First-principles data

We ran LDA on GeSi3O8 (space group C2, No. 5) (+1.6% (001) biaxial strain) and found that its mean electron mass is 0.58 m_e.